DFT results

compound & space group & functional & calculated band gap [eV] \\
\hline
HfCr3C2N2 & No. 2 & HSEsol & 0.00 \\